Simulation summary

We ran PBEsol on rescaled r2SCAN geometries on cubic OsAl (space group Pm-3m, no. 221) (remark: not checked against measurements) and found that its bulk ballistic conductance per unit area along [10-1] at 300 K is 1.37 ×10¹⁵ S/m².
We ran PBEsol on rescaled r2SCAN geometries on HfSi2 (space group Cmcm) (remark: not checked against measurements) and found that its bulk ballistic conductance per unit area along [100] at 300 K is 0.375 ×10¹⁵ S/m².